[DFT (r2SCAN)] AgGaO(SO4) in C2/c, no. 15: electrons per atom (filled shells, Ag 4d) = 9.9, band centre from the valence band top (filled shells, Ag 4d) = -1.17 eV, electrons per atom (filled shells, Ga 4s) = 0.5, band centre from the valence band top (filled shells, Ga 4s) = -7.28 eV, electrons per atom (filled shells, Ga 4p) = 0.8, band centre from the valence band top (filled shells, Ga 4p) = -6.07 eV
[r²SCAN+U] Ac4NiGa3O12 in I4/mmm, no. 139: electrons per atom (filled shells, Ac 6d) = 1.0, band centre from the valence band top (filled shells, Ac 6d) = -3.06 eV, electrons per atom (filled shells, Ac 5f) = 0.4, band centre from the valence band top (filled shells, Ac 5f) = -2.80 eV, electrons per atom (filled shells, O 2p) = 4.8, band centre from the valence band top (filled shells, O 2p) = -2.62 eV
[DFT (r2SCAN)] LaMgCu2 in P6_3/mmc, no. 194: mean Bader basin volume (La) = 25.0 Å³, mean Bader basin volume (Mg) = 8.4 Å³, mean Bader basin volume (Cu) = 25.0 Å³
[DFT (r2SCAN)] Ir2Cu3Zn3 in Pmmm, no. 47: electrons per atom (filled shells, Ir 5d) = 8.5, band centre from the Fermi level (filled shells, Ir 5d) = -2.86 eV, electrons per atom (filled shells, Cu 3d) = 9.8, band centre from the Fermi level (filled shells, Cu 3d) = -3.10 eV, electrons per atom (filled shells, Zn 3d) = 10, band centre from the Fermi level (filled shells, Zn 3d) = -7.52 eV